Calculated properties

amorphous indium gallium zinc oxide with an atomic ratio of In:Ga:Zn = 10:1:1, In atom (with a share of the trapped electrons; neighbours O at 2.11, 2.15, 2.16 and 2.16 Å; nearest metal In at 3.05 Å; 1.97 Å from the defect) at an O vacancy (charge 0; the missing O was bonded to 4 In; nearest metals In at 2.0 Å, In at 2.0 Å, In at 2.5 Å, In at 3.0 Å and Zn at 3.4 Å) by DFT-r2SCAN (remark: a learned potential made the glass; it may ionize in a larger cell) => excess s-electron population in the atomic sphere over that of the same atom in the absence of the defect 0.06
reduced-density amorphous InGaZnO4 (ρ = 5.24 g cm⁻³), In atom (with a share of the trapped electrons; neighbours O at 2.13, 2.17 and 2.20 Å; nearest metal Zn at 2.58 Å; 2.58 Å from the defect) at interstitial H (charge -1; as a hydroxyl; nearest metals Ga at 2.4 Å, Zn at 2.5 Å, Zn at 2.5 Å, In at 2.6 Å and In at 3.1 Å) by DFT-r2SCAN (remark: a learned potential made the glass; metals trap two of the electrons, and in HSE06 such forms are almost never as stable as charge +1; includes a lasting rearrangement of the glass) => excess s-electron population in the atomic sphere over that of the same atom in the absence of the defect 0.16